Computed values

Crystal & Symmetry & Case & Theory & Result \\
\hline
Al2 Se1 Te1 & #160 & two-dimensional crystal, 2L & HSE06@PBE & calculated energy band gap 2.0 eV \\
O4 Ru1 Ti1(100) slab & #113 & t$_{film}$ = 9.3 Å & r²SCAN+SOC & WF 6.6 eV \\